First-principles data

We ran rigid-ion Morse (force field) on ordered Ge₀.₂₅Si₀.₇₅O₂ (C2/m, #12) (+0.5% biaxial strain in the (100) plane) and found that its E_strain is 0.784 meV/atom and its average in-plane stress (tensile positive) is 2.930 GPa. When InGa₅N₆ (Cm, #8) (+1% uniaxial strain along [001]) is calculated with GFN1-xTB (tight binding), the E_strain is 0.682 meV/atom and the uniaxial stress (+ tensile, − compressive) is 1.599 GPa. We ran PET-MAD-S 1.6 (machine-learned potential) on CaCuO2 (P4/mmm) (-1.5% biaxial strain in the (100) plane) and found that its E_strain is 3.973 meV/atom and its average in-plane stress (tensile positive) is -3.835 GPa. When Li₂TaNbO₆ (R3̄, #148) (-2.4% biaxial strain in the (0001) plane) is calculated with DFT-PBEsol, the E_strain is 10.37 meV/atom and the average in-plane stress (tensile positive) is -6.289 GPa.